Crystal, Space group, Case, Functional, r2SCAN rms vibrational amplitude of Ge per Cartesian direction at 298 K [Å]
HfIrGe (hafnium iridium germanide), Pnma, element: Ge, "r2SCAN, harmonic", 0.069
anticotunnite magnesium germanide, -, element: Ge, "r2SCAN, harmonic", 0.102
LaRe₄Ge₂ (lanthanum rhenium germanide), Cmmm, element: Ge, "r2SCAN, harmonic", 0.063